The band of the skeletal bend at CH bonded to two C and Hf (the 2nd highest in wavenumber of 3 such; one mode per cell) at the reacting site after the step O-H* + Hf(MeCp)2Me(OMe) → O-Hf(MeCp)Me(OMe)* + MeCpH on OH-terminated α-cristobalite SiO2(101) with 4.9 single Si-OH groups per nm² (in-plane cell area of 1.6 nm²) was studied in rev-vdW-DF2 (remark: such values missed their lab check in r2SCAN+rVV10; the product may have lower forms), where its ω_harm equals 605 cm-1.
Within r2SCAN+rVV10, the band of the antisymmetric deformation of CH3 bonded to Si (6 modes per cell) at the reacting site before the step O-SiMe3* + TiCl4 → O-TiCl3* + SiMe3Cl (earlier: SiMe3(NMe2) binds at O-H and loses NMe2 as HNMe2) on hydroxyl-terminated α-Al2O3(0001) (15.3 μ-OH/nm²) (in-plane cell area of 1.4 nm²) (remark: such values missed their lab check in r2SCAN+rVV10) is found to have an intensity-weighted band centre (harmonic) of 1484 cm-1 and a harmonic frequency of the deuterated isotopologue (D replacing H) of 1071 cm-1.
The band of the Hf-N stretch of NH bonded to three Hf (mixed with the antisymmetric Hf-O stretch of O bonded to three Hf; skeletal bend at Hf bonded to N and five O; the lower in wavenumber of 2 such; one mode per cell) at the reacting site after the step N-H* + HfCl4 → N-HfCl3* + HCl on aminated m-HfO2(001) (bridging NH2: 3.8 nm⁻², bridging OH: 3.8 nm⁻²) (in-plane cell area of 1.1 nm²) was studied in DFT (PBEsol) (remark: such values missed their lab check in r2SCAN+rVV10; the product may have lower forms; less sure, as it couples to atoms that were held), where its ω_harm equals 547 cm-1.
A complex of Be replacing Ga and a vacancy on the As sublattice in gallium arsenide (GaAs) (charge +2, C3v symmetry, local vibrational mode: the highest of 2, 2-fold degenerate) was studied in HSE06 at r2SCAN's lattice, where its ω_harm (64-site cell, 1 k-point) equals 583 cm-1.
A gain peak (mostly the O-H stretch of hydrogen-bonded OH bonded to Si) in the infrared difference spectrum (after less before, reacting groups only, field normal to the surface, 20 cm-1 line width) of the step O-H* + HfCl4 → O-HfCl3* + HCl on silicon (111) surface terminated with one OH group per outermost atom (in-plane cell area of 1.2 nm²) was studied in r2SCAN+rVV10 (remark: an idealized termination; the product may have lower forms), where its ω_harm equals 3552 cm-1.
Within r2SCAN+rVV10, the band of the antisymmetric N-C stretch of CH3 bonded to N (3 modes per cell) at the reacting site after the step O-H* + Hf(NMe2)4 → O-Hf(NMe2)3* + HNMe2 on β-Si3N4(0001) covered with OH (6.0 nm⁻²) and NH (6.0 nm⁻²) (in-plane cell area of 1.5 nm²) (remark: such values missed their lab check in r2SCAN+rVV10; the product may have lower forms) is found to have an intensity-weighted band centre (harmonic) of 1178 cm-1.
Within HSE06 at r2SCAN's lattice, a complex of Mg replacing Sc and the H interstitial in bixbyite scandium oxide (charge 0, C1 symmetry, local vibrational mode: the 3rd highest of 3, a bend or wag of H across its bond to O) is found to have a harmonic vibrational wavenumber of 986 cm-1.
Within DFT (PBEsol), the band of the skeletal bend at Ru bonded to C and 9 Ru (mixed with the skeletal bend at CH2 bonded to C and three Ru; antisymmetric Ru-C stretch of CH2 bonded to C and three Ru; 2 modes per cell) at the reacting site after the step ZnEt* → Zn* + Et* (earlier: ZnEt2 dissociates at its bond to Et) on bare Ru(0001) (1.0 nm² cell) (remark: such values missed their lab check in r2SCAN+rVV10; the product may have lower forms) is found to have an intensity-weighted band centre (harmonic) of 333 cm-1.
A complex of antisite P on the In sublattice and Sn replacing In in indium phosphide (InP) (charge +1, Cs symmetry, local vibrational mode: the 3rd highest of 11, mostly of atoms other than the defect's P, in a phonon gap) was studied in HSE06 at r2SCAN's lattice (remark: its lab check passed, but had no case like this), where its ω_harm (64-site cell, 1 k-point) equals 287 cm-1.